Crystal	Case	Method	Remark	Vineyard prefactor for hopping along [010] [THz]	ν_imag at the saddle point (magnitude), along [010] [THz]
the W adatom on Si-terminated C11b WSi2(101)	ideal cut, lowest-energy termination	DFT-r2SCAN	not checked against measurements; uses lower magnetic states in which it wasn't relaxed; this ideal face wouldn't be stable in equilibrium	8.6	1.8